Computed values

Task: estimate the r2SCAN+rVV10 result for bis(ethylbenzene)molybdenum adsorbed on beta-Si3N4 (0001) with 6.0 OH and 6.0 NH groups per nm² (1.50 nm² cell) (remark: the slab has a lower form).
Answer: shift in the slab cell's dipole moment caused by adsorption (positive end towards vacuum counted as positive) 0.64 e Å, ΔZPE for adsorption 0.04 eV and adsorption entropy ΔS_ads at 250 °C and 1 bar, harmonic approximation -197 J/(mol K)

Task: estimate the r2SCAN+rVV10 result for MoO2Br2 adsorbed on clean distorted cubic-phase TaN(100) (1.54 nm² cell) (remark: the ideal slab's distortion is peculiar to this cell).
Answer: shift in the slab cell's dipole moment caused by adsorption (positive end towards vacuum counted as positive) -0.72 e Å, ΔΦ 0.75 eV, ΔZPE for adsorption 0.04 eV and adsorption entropy ΔS_ads at 250 °C and 1 bar, harmonic approximation -221 J/(mol K)

Q: What does r2SCAN+rVV10 give for bis(cyclopentadienyl)ruthenium adsorbed on amorphous Al2O3 slab terminated by 7.2 F per nm² (1.11 nm² cell) (remark: one patch of a glass that a learned potential made; the slab has a lower form)?
A: The shift in the slab cell's dipole moment caused by adsorption (positive end towards vacuum counted as positive) is 0.64 e Å, the ΔZPE for adsorption is 0.04 eV and the adsorption entropy ΔS_ads at 250 °C and 1 bar, harmonic approximation is -166 J/(mol K).